hybrid DFT (HSE06) run on gadolinium sodium indium sulfide (Gd3Na2InS6) (C2/m) finished: transverse speed of sound in a polycrystal = 2.359 km/s, elastic Debye temperature = 267.9 K
hybrid DFT (HSE06) run on zinc aluminum telluride (ZnAl2Te4) (P-42m) finished: computed smallest direct gap = 2.315 eV
hybrid DFT (HSE06) run on yttrium nickel silicide (YNiSi) (P4/nmm) finished: volume = 17.7 Å³/atom
DFT (PBEsol) run on barium bismuth oxide (Ba2Bi2O5) (Ima2) finished: lowest optical phonon at the zone centre (negative if imaginary) = -62.23 cm⁻¹
hybrid DFT (HSE06) run on ordered InAl0.5Ga0.5Se3 (P1) finished: computed band gap = 1.93 eV
DFT (PBEsol) run on Ga3Al2N4P (R3m) finished: formation energy = -0.70 eV/atom
HLE17 run on NaMg4SbBi2 (P4/mmm) finished: computed band gap = 0.81 eV
DFT (PBEsol) run on Li3NbS3Te (R3m) finished: formation energy = -1.01 eV/atom